DFT results

compound, symmetry, case, functional, remark, result
"Ir(acac) + H₂O → IrH(acac)(OH) (oxidative addition, gas phase)", -, acac: acetylacetonate, ωB97X-D3(BJ), -, q_Hirshfeld(Ir) in the product 0.27 e
the reaction Al(C2H5)I2* → Al(C2H5)I* + I* on Al-terminated γ-TiAl(110), -, -, rev-vdW-DF2, this method puts whole depositions too far uphill, ΔE_rxn (species adsorbed separately) -0.01 eV
intermediate in the gas-phase ligand-exchange reaction AlCl₃ + AlI₃ → AlCl₂I + AlClI₂, -, "singlet state, after bond formation but before bond cleavage", ωB97X-D3(BJ), -, aluminum–chlorine distance for the bond that the reaction cleaves 2.25 Å; Mayer bond order of the Al–Cl bond broken in the reaction 0.72; aluminum–iodine distance for the bond that the reaction cleaves 2.60 Å; Mayer bond order of the Al–I bond broken in the reaction 0.74; distance between the Al and I atoms that become bonded in the reaction 2.59 Å; Mayer bond index of the Al-I bond that the reaction creates 0.75
non-crystalline InGaZnO₄, -, "O atom (bonded to 1 In, 1 Ga and 1 Zn; 2.38 Å from the defect) at an O vacancy (charge +2; the missing O was bonded to 1 In and 2 Zn; nearest metals In at 2.2 Å, Zn at 2.4 Å, Zn at 2.5 Å, Ga at 2.7 Å and Ga at 2.8 Å)", r²SCAN, "not checked against measurements; a learned potential made the glass; without the cell's charged background, about 0.2 eV higher per unit of positive charge; with the core hole its sign may differ", initial-state ΔBE(O 1s) vs. the O mean in the defect-free film 0.37 eV; initial-state oxygen 1s core-electron binding energy minus that of the same atom without the defect 0.41 eV
SiH₄ on the Si/Ti-terminated (0001) surface of Ti₅Si₃, -, -, detailed balance with unit sticking on rev-vdW-DF2, this method missed its lab check on binding energies; the program warned about an electronic state, log₁₀ of the desorption rate coefficient in s⁻¹ at 200 °C -8.9; log₁₀ of the desorption rate coefficient in s⁻¹ at 300 °C -4.5; log₁₀ of the desorption rate coefficient in s⁻¹ at 400 °C -1.4
"silanol-terminated SiO₂ (α-cristobalite, (101) face) with 4.9 single ≡Si–OH sites per nm²", -, "C atom (in C7H13N2Zr; bonded to H, 2 C and Zr; one of 5 alike) of the adsorbed product of the step O-Zr(C5H5)(NMe2)2* + NH3 → O-Zr(C5H5)(NH2)(NMe2)* + HNMe2 (earlier: ZrCp(NMe2)3 binds at O-H and loses NMe2 as HNMe2), coverage 0.61 × 10¹⁴ cm⁻²", PBEsol ΔSCF on r2SCAN+rVV10 geometries, "its lab check passed, but had no case like this; the product may have lower forms", C 1s core-electron binding energy (CEBE) from the adsorbate-free substrate's vacuum level on a scale anchored to one measured line 290.26 eV
gas-phase reaction RhCp(C2Me2)(CO) → RhCp(C2Me2) + CO, -, C2Me2: 2-butyne, CCSD(T)//PBE0-D3(BJ), not checked against measurements, bond dissociation enthalpy at 298 K 118.2 kJ mol⁻¹
HfZrO4, Pc, "Cu on Hf's site, polar orthorhombic phase, Hf and Zr in alternate (001) planes, charge +1, spin 2, about C1 symmetry, nucleus: Cu with 6 O at 1.94 to 2.22 Å, part of the defect and with the most spin", PBEsol on HSE06 geometries, "transition-metal guests' couplings missed their lab check; this charge is never the stable one; a lower, rearranged state exists; not a gapped ground state in this method; the orbital term is left out, and may be large", ⁶³Cu anisotropic hyperfine constant b (A∥ = a + 2b) 7.78 MHz
"aqueous reaction Si(NH₂)F₂-N(SiH₃)₂ + HF + H₃O⁺ (Si–N cleavage, silicon nitride cluster model)", -, "3 additional explicit water molecules, 1 M preassociated etchant, alternative associative pathway, not the lowest path found", LC-ωPBE-D3(BJ)/SMD//B3LYP-D4, this method missed its lab check; ωB97M-V's Si-N barriers are far below those from measured etch rates, Gibbs energy of activation at 25 °C taken as the largest increase from the reactants or any preceding minimum 36.8 kJ mol⁻¹
one Pt atom on free-standing pristine monolayer 1T-PtS2, -, -, r2SCAN+rVV10, this method missed its lab check, "binding energy at the most stable site, relative to the free atom (positive = bound) 3.53 eV; saddle-point energy for passing through, measured from the free-atom limit -0.39 eV; lowest-energy-site energy with respect to bulk platinum 2.58 eV; saddle-point energy for Pt permeation through the sheet, relative to bulk Pt 5.72 eV"
cubic In₂O₃ (space group Ia-3) in which Cl replaces 2.08% of the O atoms (9.5×10²⁰ cm⁻³), -, "regularly spaced neutral dopants, constrained to the pristine r2SCAN cell", r²SCAN, not checked against measurements, mean lattice strain Δa/a on cell relaxation 0.551 %; linear lattice strain per unit dopant concentration 5.77 Å3; calculated band gap change due to dopant-induced lattice strain alone -0.094 eV
pristine Mo(110), -, "reaction MoO2Cl2 → MoOCl2* + O* at a full inhibitor layer of hexafluoroacetylacetone (enol) (bound by Hhfac → C5HO2F6* + ½ H2; 2.6 per nm²), 1.54 nm² periodic slab model", r2SCAN+rVV10, "other bonds change too; the inhibitors move aside, over an unknown barrier", "reacting Mo-O distance at the transition state (shorter of two) 2.52 Å; TS Mo···O distance, longer reacting contact 2.69 Å; d(Mo–Mo) of the reacting atoms at the TS 2.58 Å"
monoclinic HfO2(010) between W(110) electrodes with 5.6 more O per nm², -, added O atom (bonded to 1 Hf at 2.00 Å and 2 W at 2.03 to 2.09 Å; 1.5 Å into the monoclinic HfO2(010) from the electrode's outer plane) at interstitial O (1.5 Å into the monoclinic HfO2(010) from the electrode's outer plane) in a stack, LAK ΔSCF on r2SCAN geometries, atoms' shifts narrowly missed their lab check; one small model of the interface; the oxide's binding energies are probably too high, "O 1s core-electron binding energy (CEBE) from the Fermi level, with one-line calibration to experiment 530.21 eV"
"TiO₂ (rutile phase, 8-f.u. supercell, 1 Ti replaced with Sn)", -, "(110) film at +2% biaxial strain, space group Cm, the ideal rutile cell's axes a ≤ b", LDA, not checked against measurements, cell parameter a 4.599 Å; cell parameter along the b axis 4.599 Å; c-axis length 3.012 Å; V/Z 31.83 Å3; largest absolute difference between a cell angle and 90° 1.8 °
bond scission in Mo(NH₃)Br₂* to give MoBr₂* and NH₃* on a β-Mo₂N(001) slab terminated by Mo and N atoms, -, -, optB88-vdW//rev-vdW-DF2, the same calculation in rev-vdW-DF2 missed its lab check, energy barrier for the surface reaction from the adsorbed initial state 0.93 eV
gas-phase reaction Hf(CH3O)3Cp + Si(NH2)4 → Hf(NHSi(NH2)3)(CH3O)3 + CpH, -, second reactant: a molecular model of an amino group; surface modeled: silicon nitride, ωB97X-D3(BJ), -, internuclear separation of the reacting Hf–C bond in the first reactant 2.51 Å; Mayer bond order in reactant 1 of the Hf–C bond involved in the reaction 1.56; Hirshfeld charge q_Hf in reactant 1 0.73 e; internuclear distance of the reacting H–N bond in the second reactant 1.01 Å; Mayer bond order (MBO) of the reactive H–N bond in the second reactant 0.95